Calculated properties

formula & space group & theory & net spin moment [μB per atom] \\
\hline
YPd4Au7 & P-1, No. 2 & r2SCAN meta-GGA & 0.00 \\
AlSbI6 & C2/m & r2SCAN+rVV10 & 0.00 \\
TiGe2O6 & P42/mnm & HSEsol & 0.00 \\
Ta5Mo4 & I4/mmm & r2SCAN meta-GGA & 0.00 \\